ferroelectric orthorhombic hafnium(IV) oxide, magnesium-on-hafnium substitution (Mg_Hf), charge -1, spin 1/2, about C1 symmetry, nucleus: O with 2 Hf at 1.99 to 2.07 Å and 1 Mg at 2.15 Å, 2.67 Å from the atom with the most spin | r2SCAN on HSE06 geometries (remark: this charge is never the stable one; the electron may be partly the host's own) | quadrupole coupling eQVzz/h of ¹⁷O -0.82 MHz | net spin on the atom (in its Voronoi cell) 0.059 electrons